DFT results

Crystal & System & Theory & Remark & Energy relative to the wurtzite film [meV per formula unit] \\
\hline
layered hexagonal (held flat) AlN with Mg on 16.7% of the cation sites and Zr on 16.7% of the cation sites & clamped to the wurtzite phase's (0001) plane at -2% biaxial strain, one quasi-random Al32Mg8Zr8N48 cell & GGA-PBEsol & not checked against measurements & 356.8 \\
layered hexagonal (held flat) Al0.67Sc0.33N with Y on 16.7% of the cation sites & clamped to the wurtzite phase's (0001) plane at -1% biaxial strain, one quasi-random Al24Sc16Y8N48 cell & HSE06 on r2SCAN+rVV10 geometries & not checked against measurements & 224.3 \\